{"formula": "alpha-quartz O2Si", "case": "vanadium incorporated on the silicon sublattice, total magnetization (μB): 1 for q = 0, 2 for q = -1", "xc": "DD-r2SCAN", "remark": "such values missed their lab check", "emission width at 0 K (electron capture at charge 0) [eV]": 0.72, "emission width at 0 K (hole capture at charge -1) [eV]": 0.71}
{"formula": "InGaZnO4", "sg": "P2/m", "case": "vacancy of Zn next to interstitial H, with its cations ordered, net spin 1 μB at charge +2 and 0 μB at charge +1", "xc": "hybrid DFT (HSE06)", "remark": "such values missed their lab check", "emission width at 0 K (electron capture at charge +2) [eV]": 0.51}
{"formula": "diamond cubic Si", "sg": "Fd-3m", "case": "interstitial C next to interstitial H, net spin 1 μB at charge 0 and 0 μB at charge -1", "xc": "DFT (r2SCAN)", "remark": "one charge would lose its carrier to a band; such values missed their lab check", "emission width at 0 K (hole capture at charge -1) [eV]": 0.13}
{"formula": "4H-CSi", "sg": "No. 186", "case": "Pt_Si, Si(h) site, total magnetization 2 μ_B (q = 0) and 3 μ_B (q = -1)", "xc": "DFT (r2SCAN)", "remark": "the spin is unsure; such values missed their lab check", "emission width at 0 K (electron capture at charge 0) [eV]": 0.36, "emission width at 0 K (hole capture at charge -1) [eV]": 0.32}
{"formula": "ordered Hf0.5Zr0.5O2", "sg": "No. 7", "case": "Cu_Hf, total magnetization (μB): 1 for q = -2, 0 for q = -3", "xc": "hybrid DFT (HSE06)", "remark": "such values missed their lab check", "emission width at 0 K (electron capture at charge -2) [eV]": 0.44}
{"formula": "α-Al2O3", "sg": "R-3c", "case": "interstitial C, net spin 1 μB at charge -1 and 0 μB at charge -2", "xc": "HISS", "remark": "such values missed their lab check", "emission width at 0 K (electron capture at charge -1) [eV]": 0.70, "emission width at 0 K (hole capture at charge -2) [eV]": 0.68}
{"formula": "wurtzite GaN", "sg": "P63mc", "case": "vacancy of Ga next to a vacancy of N, net spin 1 μB at charge +3 and 2 μB at charge +2", "xc": "DD-r2SCAN", "remark": "the spin is unsure; may be a broken-symmetry spin state; such values missed their lab check", "emission width at 0 K (electron capture at charge +3) [eV]": 0.31}
{"formula": "monoclinic HfO2", "case": "(V_O–Sn_Hf) defect complex, O site surrounded by 3 Hf atoms averaging 2.08 Å away, m_tot(q = +1) = 1 μB, m_tot(q = 0) = 0 μB", "xc": "DD-r2SCAN", "remark": "one charge is never the lowest (negative U); the host also self-traps holes; such values missed their lab check", "emission width at 0 K (hole capture at charge 0) [eV]": 0.50}
{"formula": "C", "sg": "Fd-3m", "case": "Ni on C's site, net spin 2 μB at charge 0 and 3 μB at charge -1", "xc": "DFT (r2SCAN)", "remark": "the spin is unsure; such values missed their lab check", "emission width at 0 K (electron capture at charge 0) [eV]": 0.22}
{"formula": "wurtzite AlN", "sg": "P63mc", "case": "Zn on Al's site, net spin 2 μB at charge +1 and 1 μB at charge 0", "xc": "hybrid DFT (HSE06)", "remark": "such values missed their lab check", "emission width at 0 K (electron capture at charge +1) [eV]": 0.44}
{"formula": "gallium arsenide (GaAs)", "case": "Pt_Ga, total magnetization (μB): 0 for q = -1, 1 for q = -2", "xc": "HISS", "remark": "the spin is unsure; a lower electronic state was found; such values missed their lab check", "emission width at 0 K (electron capture at charge -1) [eV]": 0.10}
{"formula": "monoclinic O2Zr", "sg": "No. 14", "case": "W_Zr, total magnetization (μB): 1 for q = +1, 2 for q = 0", "xc": "DD-r2SCAN", "remark": "the host also self-traps holes; such values missed their lab check", "emission width at 0 K (hole capture at charge 0) [eV]": 0.55}
{"formula": "beta-N4Si3", "case": "Re_Si, total magnetization (μB): 2 for q = -5, 1 for q = -6", "xc": "hybrid DFT (HSE06)", "remark": "an unsure charge correction; such values missed their lab check", "emission width at 0 K (hole capture at charge -6) [eV]": 0.50}
{"formula": "zinc-blende SiGe", "sg": "F-43m", "case": "Hg on Si's site, an ordered alloy, net spin 1 μB at charge -1 and 0 μB at charge -2", "xc": "HISS", "remark": "such values missed their lab check", "emission width at 0 K (electron capture at charge -1) [eV]": 0.13, "emission width at 0 K (hole capture at charge -2) [eV]": 0.11}
{"formula": "beta-Ga2O3", "sg": "C2/m", "case": "C on O's site, on the O site with 3 Ga neighbours at a mean 1.91 Å, net spin 0 μB at charge +2 and 1 μB at charge +1, in a metastable form at charge +1", "xc": "HISS", "remark": "one charge is never the lowest (negative U); the host also self-traps holes; such values missed their lab check", "emission width at 0 K (hole capture at charge +1) [eV]": 0.60}
{"formula": "hexagonal La2O3", "sg": "No. 164", "case": "Mn_La, N↑ − N↓ equivalent to 3 μB at q = +1 and 4 μB at q = 0, higher-lying local minimum at q = 0", "xc": "DD-r2SCAN", "remark": "one charge is never the lowest (negative U); such values missed their lab check", "emission width at 0 K (electron capture at charge +1) [eV]": 0.64}
{"formula": "Ge", "case": "Se_Ge, total magnetization (μB): 0 for q = +2, 1 for q = +1", "xc": "HISS", "remark": "such values missed their lab check", "emission width at 0 K (electron capture at charge +2) [eV]": 0.06, "emission width at 0 K (hole capture at charge +1) [eV]": 0.06}
{"formula": "zinc oxide (ZnO)", "case": "V_Zn, total magnetization (μB): 1 for q = -1, 0 for q = -2", "xc": "HISS", "remark": "such values missed their lab check", "emission width at 0 K (electron capture at charge -1) [eV]": 0.49, "emission width at 0 K (hole capture at charge -2) [eV]": 0.42}
{"formula": "indium phosphide (InP)", "case": "Ir_In, total magnetization (μB): 2 for q = 0, 3 for q = -1", "xc": "DD-r2SCAN", "remark": "the spin is unsure; such values missed their lab check", "emission width at 0 K (electron capture at charge 0) [eV]": 0.13, "emission width at 0 K (hole capture at charge -1) [eV]": 0.13}